Computed values

r2SCAN+rVV10 run on Tl4TeSe2 (Cmcm, orthorhombic) finished: plasma frequency = 1.14 eV, Fermi velocity v_F (rms) = 3.45 ×10⁵ m/s, ρλ = 141 ×10⁻¹⁶ Ω m², lowest free-carrier plasma energy = 0.80 eV, largest principal plasma frequency = 1.47 eV, figure of merit ρλ along the optimal transport axis = 85.8 ×10⁻¹⁶ Ω m²
DFT (r2SCAN) run on Zr5CSb3 (P63/mcm, hexagonal) finished: plasma frequency = 2.11 eV, Fermi velocity v_F (rms) = 2.22 ×10⁵ m/s, ρλ = 27.2 ×10⁻¹⁶ Ω m², lowest free-carrier plasma energy = 1.77 eV, largest principal plasma frequency = 2.67 eV, figure of merit ρλ along the optimal transport axis = 18.3 ×10⁻¹⁶ Ω m²
DFT (r2SCAN) run on CaIr2Zn4 (I4/mmm) finished: plasma frequency = 4.55 eV, Fermi velocity v_F (rms) = 4.99 ×10⁵ m/s, ρλ = 12.9 ×10⁻¹⁶ Ω m², lowest free-carrier plasma energy = 4.07 eV, largest principal plasma frequency = 4.77 eV, figure of merit ρλ along the optimal transport axis = 12.4 ×10⁻¹⁶ Ω m²
DFT (r2SCAN) run on Y2MgRu5Si2 (P4/mbm) finished: plasma frequency = 3.22 eV, Fermi velocity v_F (rms) = 2.75 ×10⁵ m/s, ρλ = 15.1 ×10⁻¹⁶ Ω m², lowest free-carrier plasma energy = 2.56 eV, largest principal plasma frequency = 4.24 eV, figure of merit ρλ along the optimal transport axis = 9.65 ×10⁻¹⁶ Ω m²
DFT (r2SCAN) run on MgPdAgAl (F-43m) finished: plasma frequency = 8.23 eV, Fermi velocity v_F (rms) = 12.1 ×10⁵ m/s, ρλ = 8.83 ×10⁻¹⁶ Ω m²
DFT (r2SCAN) run on Zn2Pt2CaSr (P-3m1, trigonal) finished: plasma frequency = 5.02 eV, Fermi velocity v_F (rms) = 7.94 ×10⁵ m/s, ρλ = 16.3 ×10⁻¹⁶ Ω m², lowest free-carrier plasma energy = 3.07 eV, largest principal plasma frequency = 5.76 eV, figure of merit ρλ along the optimal transport axis = 13.1 ×10⁻¹⁶ Ω m²
DFT (r2SCAN) run on Pt2Sc (I41/amd, tetragonal) finished: plasma frequency = 3.84 eV, Fermi velocity v_F (rms) = 5.07 ×10⁵ m/s, ρλ = 18.1 ×10⁻¹⁶ Ω m², lowest free-carrier plasma energy = 2.54 eV, largest principal plasma frequency = 4.34 eV, figure of merit ρλ along the optimal transport axis = 14.3 ×10⁻¹⁶ Ω m²
DFT (r2SCAN) run on ScMn2Tl3Se6 (C2/m, monoclinic) finished: plasma frequency = 2.01 eV, Fermi velocity v_F (rms) = 3.10 ×10⁵ m/s, ρλ = 43.5 ×10⁻¹⁶ Ω m², lowest free-carrier plasma energy = 1.60 eV, largest principal plasma frequency = 2.48 eV, figure of merit ρλ along the optimal transport axis = 30.3 ×10⁻¹⁶ Ω m²